DFT results

compound & space group & functional & result \\
\hline
Au2Cu & P-3m1 & PBE+D3(BJ) & density of states N(E) averaged over approximately EF ± 0.2 eV 0.290 states/eV per atom; Fermi velocity averaged over the Fermi surface 11.27 10⁵ m/s \\
NbSi4C3Ge2 & P3m1 & GFN1-xTB (tight binding) & density of states N(E) averaged over approximately EF ± 0.2 eV 0.569 states/eV per atom \\